Simulation summary

K1 Mg1 Na1 Te2 in I-4m2 / MS2 / V/N 33.8 A^3/atom
Cd4 Hg1 S5 in I-4m2 / PBEsol / V/N 24.8 A^3/atom